When rhombohedral Na4BiSb3Te8 in R-3m is calculated with r2SCAN+rVV10, the first-neighbor distance r(Sb–Te) is 3.08 Å, the first-neighbor distance r(Bi–Te) is 3.13 Å and the first-neighbor distance r(Na–Te) is 3.19 Å.